compound; symmetry; case; method; result
gupeiite (Fe₃Si); -; Mo_Fe defect (next to 4 Fe and 4 Si), 8.33% Mo; DFT-r2SCAN; "DOS within ~0.4 eV of EF 0.736 states/eV per atom; spin polarisation of the electronic states near the Fermi level -20.80 %; cell spin magnetic moment 23.13 μB; max. atomic spin moment ms 2.502 μB"
C8 Hf4 Mo1 N8 Zr11; Fmm2; -; vdW-DF-cx; DOS within ~0.4 eV of EF 0.263 states/eV per atom
Co1 Gd1 Si3; I4mm; Al_Si defect (5-fold site), 1 in 15; DFT-PBEsol; "DOS within ~0.4 eV of EF 0.367 states/eV per atom; spin polarisation of the electronic states near the Fermi level -15.07 %; cell spin magnetic moment 34.31 μB; max. atomic spin moment ms 6.923 μB"
Cr1 Mo2 N1 Pt1; P4/mmm; v_Cr (q = 0) defect, 30-atom cell; SOGGA11; "DOS within ~0.4 eV of EF 0.978 states/eV per atom; spin polarisation of the electronic states near the Fermi level 0.00 %; cell spin magnetic moment 3.839 μB; max. atomic spin moment ms 1.369 μB"